When NiRu (P4/mmm) is calculated with r²SCAN+rVV10, the mean density of states in a window of roughly ±0.2 eV centred on EF is 1.158 states/eV per atom and the average band velocity magnitude at EF is 4.349 10⁵ m/s. We ran DFT (PBE) on AuBi2(111) surface (Fm-3m) (16.4 Å thick film) (remark: doubtful) and found that its mean density of states in a window of roughly ±0.2 eV centred on EF is 0.479 states/eV per atom. When a sheet of ZrSnSe4 (P2/m) (1-layer-thick film) is calculated with PBE+D3(BJ), the mean density of states in a window of roughly ±0.2 eV centred on EF is 0.202 states/eV per atom. When a (010) film of MgIn2 (about 9 Å thick ({001} on the underlying tetragonal axes), with Ga for the outermost In) is calculated with DFT (PBEsol), the mean density of states in a window of roughly ±0.2 eV centred on EF is 0.425 states/eV per atom. We ran DFT-LDA on TiMo2(001) surface (Fmmm) (6.6 Å thick film) and found that its mean density of states in a window of roughly ±0.2 eV centred on EF is 1.160 states/eV per atom. When C14 Be2V(10-10) surface (P6_3/mmc) (3.8 Å thick film) is calculated with DFT (PBEsol), the mean density of states in a window of roughly ±0.2 eV centred on EF is 0.764 states/eV per atom. We ran DFT (PBE) on the (100) surface of NbCoNiSi2 (I-4m2) (3.6 Å film) and found that its mean density of states in a window of roughly ±0.2 eV centred on EF is 1.144 states/eV per atom. When IrCo(11-20) surface (R-3m) (6.5 Å thick film) is calculated with DFT-LDA (remark: doubtful), the mean density of states in a window of roughly ±0.2 eV centred on EF is 1.571 states/eV per atom.